Calculated properties

[PBE0-D3(BJ)/SMD//B3LYP-D4] the aqueous cleavage of the Si-N bond of Si(NHSiH3)2F-NHSiH3 (a cluster model of silicon nitride) by F⁻, 3 further explicit waters, etchant at 1 mol/L, associative path (remark: this method missed its lab check): Gibbs energy of the reactant complex relative to the separated reactants (25 °C) = 22.8 kJ/mol, Gibbs energy of the first transition state relative to the separated reactants (Si-O forms and H transfer, 25 °C) = 71.2 kJ/mol, Gibbs energy of the first intermediate relative to the separated reactants (adduct, 25 °C) = 43.6 kJ/mol, Gibbs energy of the second transition state relative to the separated reactants (2 H transfers, 25 °C) = 70.3 kJ/mol, Gibbs energy of the second intermediate relative to the separated reactants (adduct, 25 °C) = 36.4 kJ/mol, Gibbs energy of the third transition state relative to the separated reactants (Si-F forms, 25 °C) = 90.3 kJ/mol
[DLPNO-CCSD(T)/CBS//B3LYP-D4 plus ωB97M-V/SMD solvation] the aqueous cleavage of the Si-Sn bond of SiH3-SnH3 (a cluster model of SiGeSn) by HF2⁻, 3 further explicit waters, etchant at 1 mol/L, associative path (remark: this method missed its lab check): Gibbs energy of the reactant complex relative to the separated reactants (25 °C) = 31.3 kJ/mol, Gibbs energy of the first transition state relative to the separated reactants (Si-F forms, 25 °C) = 65.2 kJ/mol, Gibbs energy of the first intermediate relative to the separated reactants (adduct, 25 °C) = 42.9 kJ/mol, Gibbs energy of the second intermediate relative to the separated reactants (with the bond broken and a new group on the center, 25 °C) = 41.8 kJ/mol, Gibbs energy of the third intermediate relative to the separated reactants (with the bond broken and a new group on the center, 25 °C) = 41.3 kJ/mol, Gibbs energy of the fourth transition state relative to the separated reactants (H transfer, 25 °C) = 53.0 kJ/mol